{"compound": "U3O6S2", "space_group": "Amm2", "method": "r2SCAN+U", "energy above hull [meV/atom]": 206, "density [g/cm³]": 7.52}
{"compound": "Rh2Te", "space_group": "P-62m", "method": "r²SCAN", "absorption of a small sphere in water (400 to 700 nm) [μm²/μm³]": 13, "absorption of a small sphere in water (700 to 1350 nm) [μm²/μm³]": 3.4}
{"compound": "Sc3Pt4Zn4", "space_group": "Immm", "method": "r²SCAN", "states at the Fermi level per eV per atom of its element (Sc 3d)": 0.70, "states at the Fermi level per eV per atom of its element (Pt 5d)": 0.14, "states at the Fermi level per eV per atom of its element (Zn 3d)": 0.008}
{"compound": "BiCdSe2Cl", "space_group": "C2/m", "method": "r2SCAN+rVV10", "electron mass (along b) [m_e]": 0.17, "electron mass (along c) [m_e]": 0.34, "electron mass (along a) [m_e]": 0.74}